Simulation summary

r²SCAN run on TaAl5 in P6322, no. 182 finished: bare intraband plasma frequency ħω_p = 3.85 eV, smallest eigenvalue of the unscreened plasma frequency tensor = 3.70 eV, energy of the lowest plasmon mode = 17.57 eV, solar absorptance αs (opaque) = 41 %, T_lum (film thickness 10 nm) = 15 %, width of the energy range where the principal components of Re ε differ in sign = 0.00 eV
r²SCAN run on NbPt6In in P4/mmm, no. 123 finished: bare intraband plasma frequency ħω_p = 1.96 eV, smallest eigenvalue of the unscreened plasma frequency tensor = 1.85 eV, energy of the lowest plasmon mode = 23.87 eV, solar absorptance αs (opaque) = 39 %, T_lum (film thickness 10 nm) = 10 %, width of the energy range where the principal components of Re ε differ in sign = 0.00 eV
r²SCAN run on LaNi2Al9 in P6/mmm, no. 191 finished: bare intraband plasma frequency ħω_p = 4.60 eV, smallest eigenvalue of the unscreened plasma frequency tensor = 4.54 eV, energy of the lowest plasmon mode = 14.80 eV, quasi-static Q_LSPR (−ε1/ε2) at 633 nm = 0.22, solar absorptance αs (opaque) = 34 %, T_lum (film thickness 10 nm) = 15 %
r²SCAN run on HfZrFe2 in Fm-3m, no. 225 finished: bare intraband plasma frequency ħω_p = 3.94 eV, energy of the lowest plasmon mode = 11.70 eV, solar absorptance αs (opaque) = 44 %, T_lum (film thickness 10 nm) = 21 %, mean interband ε″ (800–2500 nm) = 35